We ran LAK on r²SCAN geometries on a Ga atom (neighbours O at 1.84, 1.88 and 1.91 Å; nearest metal Zn at 2.68 Å; 1.57 Å from the defect) with the most spin in its sphere at an O vacancy (charge +1; the missing O was bonded to 1 In, 1 Ga and 1 Zn; nearest metals Ga at 1.6 Å, Zn at 2.4 Å, In at 3.3 Å, Zn at 3.3 Å and Zn at 3.4 Å) in underdense amorphous InGaZnO4 of density 5.24 g/cm³ (remark: not checked against measurements; a learned potential made the glass; the isotropic part lacks core polarization; this form is never the stable one in HSE06) and found that its ⁶⁹Ga Fermi-contact hyperfine constant is 2588 MHz, its ⁶⁹Ga principal hyperfine coupling (smallest in magnitude) is 2510 MHz, its intermediate-magnitude principal value of the ⁶⁹Ga hyperfine tensor is 2515 MHz and its largest-magnitude ⁶⁹Ga A-tensor principal component is 2738 MHz.

We ran r²SCAN+rVV10//rev-vdW-DF2 on CH3N adsorbed on N-terminated ε-TaN(10-11) (remark: the same calculation in rev-vdW-DF2 missed its lab check) and found that its formation energy E_f with respect to gaseous CH4, NH3 and H2 is -0.75 eV.

We ran DFT (r2SCAN) on the carbon-carbon pair (C_i–C_i) in cubic diamond (C) (C_2h configuration in charge state +1) (remark: the defect has a further local mode, which wasn't calculated) and found that its mean distance from C to 3 C neighbours (for the other of the defect's two C) is 1.334 Å, its mean distance from C to 3 C neighbours (for one of the defect's two C) is 1.334 Å and its net μ_spin is 1 μ_B.

We ran transition-state theory on rev-vdW-DF2//r²SCAN+rVV10 on acetone adsorbed on amorphous SiO2 with 4.1 OH/nm² (1.45 nm² supercell) (remark: not checked against measurements; one patch of a glass that a learned potential made; the slab has a lower form) and found that its Arrhenius activation energy of molecular desorption at 250 °C is 1.04 eV, its log10 k_des (k_des in s⁻¹) for desorption of the intact molecule at 150 °C is 5.2, its log10 k_des (k_des in s⁻¹) for desorption of the intact molecule at 250 °C is 7.6, its log10 k_des (k_des in s⁻¹) for desorption of the intact molecule at 350 °C is 9.1 and its log10 k_des (k_des in s⁻¹) for desorption of the intact molecule at 450 °C is 10.3.

We ran rev-vdW-DF2 on a single substitutional Ni impurity in the surface plane of Ru(10-10) and found that its height of Ni relative to the top atomic plane of the clean surface is -0.11 angstrom, its off-site relaxation distance of nickel is 0.11 angstrom, its nearest-neighbor Ni–Ru distance is 2.55 angstrom, its net charge on nickel (Bader partitioning) is -0.03 e and its maximum displacement of the host atoms is 0.03 angstrom.

We ran DFT (r2SCAN) on indium phosphide (InP) in #216 (tensile axis [100], superimposed isotropic tension held at 2 GPa, remaining stresses relaxed, with the hydrostatically expanded crystal as the stress and strain reference) (remark: not checked against measurements) and found that its ideal tensile strength σ_ideal at the first Cauchy stress maximum is 18.7 GPa and its engineering strain corresponding to the ideal tensile strength is 35 %.

We ran PBE0-D3(BJ)//ωB97X-D3(BJ) on the gas-phase ion-pair formation e⁻ + ZnMe(SH) → ZnMe⁺ + SH⁻ + e⁻ (remark: not checked against measurements) and found that its thermochemical reaction threshold ΔE(0 K) is 8.76 eV.

We ran DFT (r2SCAN) on an O atom (bonded to 1 In and 2 Zn; 3.07 Å from the defect) at an O vacancy holding one H (charge -1; as H on metal; the missing O was bonded to 3 In; nearest metals In at 2.1 Å, In at 2.1 Å, In at 2.2 Å, Ga at 3.3 Å and In at 3.3 Å) in amorphous 2:1:2 indium-gallium-zinc oxide (remark: such values missed their lab check; a learned potential made the glass; metals trap two of the electrons, and in HSE06 such forms are almost never as stable as charge +1) and found that its ¹⁷O quadrupolar coupling constant C_Q is 3.80 MHz and its asymmetry ηQ of the quadrupole coupling tensor is 0.53.

We ran PBEsol ΔSCF on HSE06 geometries on an O atom (bonded to 2 Si at 1.59 to 1.74 Å with an angle of 125°; 3.4 Å from the defect's centre; 1.4 Å into the amorphous SiO2 from the interface) at an O vacancy with added F (charge -1; 3.8 Å into the amorphous SiO2 from the interface) in a stack of SiO2 on Si0.75Ge0.25(001) strained to Si (remark: atoms' shifts narrowly missed their lab check; one small model of the interface; the alloy is an ordered stand-in) and found that its O 1s binding energy shift relative to the average inside the defect-free amorphous SiO2 is -1.92 eV, its O 1s initial-state shift with respect to the average binding energy in the interior of the amorphous SiO2 without the defect is -0.73 eV and its ΔBE(O 1s), final-state component, w.r.t. avg. BE inside defect-free a-SiO2 is -1.19 eV.

When tetrakis(dimethylamido)hafnium adsorbed on a full inhibitor layer of iodoethane (bound by EtI → C2H5* + I*; 1.7 per nm²) on amorphous HfO2 with 6.7 OH per nm² (1.19 nm² cell) is calculated with r²SCAN+rVV10 (remark: not checked against measurements; crowded by its periodic images; includes a rearrangement of the surface; one patch of a glass that a learned potential made), the non-dissociative adsorption energy (negative if bound) is -0.97 eV.

When a substitutional sodium impurity at the zinc site in zinc oxide (ZnO) (q = -1, defect density 1×10²⁰ cm⁻³, without phonon-carrier scattering) is calculated with PBEsol (partly with r²SCAN force constants) + T-matrix and Boltzmann transport (remark: the same calculation in r2SCAN missed its lab check on dopants that give free carriers; the defect's scattering is probably a little low), the average rate of phonon scattering by defects at 1.5 THz is 1.9 ns⁻¹, the average rate of phonon scattering by defects at 2 THz is 5.7 ns⁻¹, the average rate of phonon scattering by defects at 3 THz is 21 ns⁻¹ and the average rate of phonon scattering by defects at 4 THz is 24 ns⁻¹.

When the Ru(CO)3 + PH3 dissociation channel of the isolated Ru(CO)3(PH3) molecule is calculated with ωB97M-V//ωB97X-D3(BJ) (remark: not checked against measurements), the 0 K bond dissociation energy is 1.49 eV.

We ran B2GP-PLYP-D3(BJ)//ωB97X-D3(BJ) on the gas-phase dissociative electron attachment e⁻ + Al(OiPr)3 → Al(OiPr)2⁻ + OiPr (remark: not checked against measurements) and found that its thermochemical reaction threshold ΔE(0 K) is 3.58 eV.

When Si on Ta's site in amorphous Ta2N (mean over sites) is calculated with DFT (r2SCAN) (remark: not checked against measurements; a learned potential made the glass), the substitutional defect formation energy (bulk Si and bulk Ta reservoirs) is 1.22 eV.

We ran DFT (r2SCAN) on the Σ5 (310)[001] symmetric tilt grain boundary in θ-CuAl2 (remark: not checked against measurements; may include another fault beside the boundary) and found that its grain boundary energy is 0.273 J m-2 and its interfacial excess volume per unit area is 0.07 angstrom.

When an O atom (bonded to 2 In and 1 Ga; 3.91 Å from the defect) at interstitial H (charge -1; as H on metal; nearest metals In at 1.9 Å, In at 2.1 Å, In at 3.0 Å, Zn at 3.3 Å and Ga at 3.6 Å) in amorphous 4:2:3 indium-gallium-zinc oxide is calculated with LAK on r²SCAN geometries (remark: such values missed their lab check; a learned potential made the glass; usually not the lowest form at this charge), the ¹⁷O quadrupolar coupling constant C_Q is 4.27 MHz.